Formula & System & Method & Remark & Result \\
\hline
a-SiO$_{2}$ surface, OH coverage 4.1 nm⁻² & reaction O-H* + SiHCl3 → O-SiHCl2* + HCl (first ligand exchange), lateral cell area of 1.45 nm² & transition-state theory on HSE06-D3(BJ)//r2SCAN+rVV10 & r2SCAN+rVV10 missed its lab check on barriers; one patch of a glass that a learned potential made & log10 of the rate of crossing the barrier in s⁻¹ (from the gas at 1 Torr, per free site, 100 °C) -4.2; log10 of the rate of crossing the barrier in s⁻¹ (from the gas at 1 Torr, per free site, 200 °C) -3.2; log10 of the rate of crossing the barrier in s⁻¹ (from the gas at 1 Torr, per free site, 300 °C) -2.6; log10 of the rate of crossing the barrier in s⁻¹ (from the gas at 1 Torr, per free site, 400 °C) -2.2; log10 of the rate constant of crossing the barrier in s⁻¹ (from the adsorbed state, 100 °C) -2.6; log10 of the rate constant of crossing the barrier in s⁻¹ (from the adsorbed state, 200 °C) 0.3 \\
clean Si(001)-(2×1) & reaction B2H6(g) → BH3* + BH3* (dissociative adsorption; the two halves go to opposite ends of two neighbouring dimers) at whichever two nearby dimer atoms give the lowest path (bare Si and bare Si), lateral cell area of 2.36 nm² & transition-state theory on RPBE//r2SCAN+rVV10 & r2SCAN+rVV10 missed its lab check on barriers & log10 of the rate of crossing the barrier in s⁻¹ (from the gas at 1 Torr, per free site, 400 °C) -1.6; log10 of the rate of crossing the barrier in s⁻¹ (from the gas at 1 Torr, per free site, 600 °C) -0.7; log10 of the rate of crossing the barrier in s⁻¹ (from the gas at 1 Torr, per free site, 800 °C) 0.0; log10 of the rate of crossing the barrier in s⁻¹ (from the gas at 1 Torr, per free site, 1000 °C) 0.4; log10 of the rate constant of crossing the barrier in s⁻¹ (from an intermediate, 400 °C) 8.1; log10 of the rate constant of crossing the barrier in s⁻¹ (from an intermediate, 600 °C) 9.3 \\